Simulation summary

1. TiZr3SSe7 (P3m1, No. 156), biaxially strained by +3.6% in the (0001) plane, cell otherwise fixed: HSE06+D3 calculated Eg (direct) 0.977 eV, direction-averaged in-plane stress σip (positive for tension) 4.409 GPa
2. BaRh3Zn2 (P6/mmm, No. 191): LDA (remark: doubtful: the average over energy may be far from the value at the Fermi level itself, and can even change the other way) density of states within about 0.2 eV of the Fermi energy 1.089 states/eV per atom
3. ScAlN2 (R-3m): r²SCAN minimum optical phonon frequency ω_min at the Γ point (imaginary modes negative) 222.3 cm^-1
4. CrRh2Ni9 (P4/mmm): PBEsol (remark: without LO-TO splitting) highest optical phonon frequency at Γ 286 cm^-1